DFT results

Crystal  Theory  Remark  Result
a single Zn adatom at an A step (with a square microfacet) of Ni(111)  transition-state theory on r2SCAN+rVV10 with RPBE's prefactor  this method missed its lab check on barriers; only a scale, as the barrier is under 3 kT  terrace diffusion hop rate per path at 25 °C 1.6e+11 s⁻¹; terrace diffusion hop rate per path at 100 °C 2.5e+11 s⁻¹; terrace diffusion hop rate per path at 250 °C 4.1e+11 s⁻¹; terrace diffusion hop rate per path at 400 °C 5.5e+11 s⁻¹
single Sn adatom at a densely packed step edge of Au(100)  transition-state theory on PBEsol with r2SCAN+rVV10's prefactor  the same calculation in r2SCAN+rVV10 missed its lab check on barriers  terrace diffusion hop rate per path at 25 °C 0.27 s⁻¹; terrace diffusion hop rate per path at 100 °C 110 s⁻¹; terrace diffusion hop rate per path at 250 °C 96000 s⁻¹; terrace diffusion hop rate per path at 400 °C 4.2e+06 s⁻¹
adsorbed Fe monomer at a type-B step (triangular microfacet) on Pt(111)  transition-state theory on r2SCAN+rVV10 with PBEsol's prefactor  this method missed its lab check on barriers; the slab's magnetism may be an artefact  terrace diffusion hop rate per path at 25 °C 1.8e+08 s⁻¹; terrace diffusion hop rate per path at 100 °C 1.3e+09 s⁻¹; terrace diffusion hop rate per path at 250 °C 1.2e+10 s⁻¹; terrace diffusion hop rate per path at 400 °C 4.3e+10 s⁻¹
single Ni atom adsorbed at an A-type, square-microfaceted step of Pd(111)  transition-state theory on PBEsol  the same calculation in r2SCAN+rVV10 missed its lab check on barriers  terrace diffusion hop rate per path at 25 °C 1.2e+10 s⁻¹; terrace diffusion hop rate per path at 100 °C 3.6e+10 s⁻¹; terrace diffusion hop rate per path at 250 °C 1.2e+11 s⁻¹
single Nb adatom at a densely packed step edge of Mo(110)  transition-state theory on RPBE with r2SCAN+rVV10's prefactor  the same calculation in r2SCAN+rVV10 missed its lab check on barriers  terrace diffusion hop rate per path at 25 °C 34000 s⁻¹; terrace diffusion hop rate per path at 100 °C 1.2e+06 s⁻¹; terrace diffusion hop rate per path at 250 °C 7.1e+07 s⁻¹; terrace diffusion hop rate per path at 400 °C 6.8e+08 s⁻¹
adsorbed Pd monomer at a type-B step (triangular microfacet) on Al(111)  transition-state theory on RPBE with r2SCAN+rVV10's prefactor  the same calculation in r2SCAN+rVV10 missed its lab check on barriers; the adatom is metastable, as it's lower once it enters or rearranges the surface; only a scale, as the barrier is under 3 kT  terrace diffusion hop rate per path at 25 °C 2.5e+11 s⁻¹; terrace diffusion hop rate per path at 100 °C 3.7e+11 s⁻¹; terrace diffusion hop rate per path at 250 °C 5.9e+11 s⁻¹; terrace diffusion hop rate per path at 400 °C 7.6e+11 s⁻¹
single Hf atom adsorbed at an A-type, square-microfaceted step of Ru(0001)  transition-state theory on r2SCAN+rVV10 with PBEsol's prefactor  this method missed its lab check on barriers; the slab's magnetism may be an artefact  terrace diffusion hop rate per path at 25 °C 3.8e+06 s⁻¹; terrace diffusion hop rate per path at 100 °C 5.2e+07 s⁻¹; terrace diffusion hop rate per path at 250 °C 1e+09 s⁻¹; terrace diffusion hop rate per path at 400 °C 5.4e+09 s⁻¹
single In atom adsorbed at an A-type, square-microfaceted step of Rh(111)  transition-state theory on RPBE with PBEsol's prefactor  the same calculation in r2SCAN+rVV10 missed its lab check on barriers; only a scale, as the barrier is under 3 kT  terrace diffusion hop rate per path at 25 °C 1.4e+11 s⁻¹; terrace diffusion hop rate per path at 100 °C 2.1e+11 s⁻¹; terrace diffusion hop rate per path at 250 °C 3.5e+11 s⁻¹; terrace diffusion hop rate per path at 400 °C 4.7e+11 s⁻¹